Simulation summary

formula, symmetry, method, remark, ΔEf [eV per atom]
Rh2Co2PtAl5, C2/m, PET-OMat-S (machine-learned potential), -, -0.84
FePbGe, P4/mbm, MACE-MPA-0 (machine-learned potential), -, 0.26
KNaSrCaCl6, R3, PBEsol+D3(BJ), doubtful: it includes the strain energy of another functional's geometry, -2.49
MoIrCo6, P4/mmm, r2SCAN, doubtful, 0.14
Ba2Cu2PAs, P-6m2, HSE06, doubtful: it includes the strain energy of another functional's geometry, -0.90
LaRuPbSi, P21/m, LDA, doubtful: it includes the strain energy of another functional's geometry, -0.66
CoPt2Zn, P4mm, r2SCAN, -, -0.19
Ni2AgSb, P4/mmm, HSE06, -, 0.01